First-principles data

Compound	System	Method	Remark	Longest Mo-C bond length within the adsorbate [Å]	Longest C-C bond length within the adsorbate [Å]	Mo-H bond length within the adsorbate [Å]
MoH2Cp2 adsorbed on Mo(321) precovered with 10.8 NH per nm²	1.67 nm² surface supercell	rev-vdW-DF2	a pose with a barely broken bond is lower; an adsorbed state may be short-lived	2.34	1.44	1.70